First-principles data

Within GGA-PBEsol, Sn2InAg (P-3m1, #164) is found to have a volume of 25.3 Å³/atom. La2ZnZrO6 (Fm-3m) was studied in GGA-PBEsol, where its volume equals 13.0 Å³/atom. TiZrHf2O8 (C222, #21) (+1.6% uniaxial strain along [001], other dimensions held) was studied in GGA-PBEsol, where its theoretical band gap equals 2.98 eV. Within GGA-PBE, antiperovskite PdFe3N (+1.2% biaxial strain in the (001) plane) is found to have a density of states within about 0.2 eV of the Fermi level of 0.847 states/eV per atom, a spin polarisation near the Fermi level of -70.13 %, a largest spin moment on one atom of 2.666 μB, an energy relative to the unstrained cell of 3.393 meV/atom and a mean in-plane stress, positive in tension of 3.852 GPa. K2CdHgF6 (P4/mmm) (at 4.5 GPa) was studied in GGA-PBEsol, where its lattice constant a equals 4.365 Å, its lattice constant c equals 8.758 Å, its density equals 5.026 g/cm³, its mean distance to the nearest neighbour equals 2.343 Å and its mean distance from the F site to its 2 nearest neighbours equals 2.185 Å. Within GGA-PBE, LiAgF2 (R-3m) (-3% uniaxial strain along [1-100]) is found to have an electron effective mass of 1.05 m_e. Within GGA-PBEsol, MoHfN2 (P-6m2, #187) (on the lattice of HfZrN2) is found to have a theoretical band gap of 0.00 eV. Al2PSb (R3m, #160) was studied in LDA (remark: doubtful: the gap is so narrow that the bands may be inverted), where its hole mass (harmonic mean over directions) equals 0.204 m_e.